compound & space group & functional & result \\
\hline
RbLiHgTe2 & I-4m2 & r2SCAN & heat of formation -0.90 eV per atom \\
Cu2AgC3N3S3 & Cm & PET-OMAD-S (machine-learned potential) & cell volume per atom 18.1 Å^3/atom \\
In4PBiSb2 & Amm2 & PET-MAD-S 1.6 (machine-learned potential) & lowest q = 0 optical phonon frequency ν_opt (minus sign if imaginary) 25.04 cm^-1 \\
orthorhombic InPd₃ & Pmmn, #59 & r²SCAN-L & electronic density of states near the Fermi level (within about 0.2 eV) 0.377 states/eV per atom \\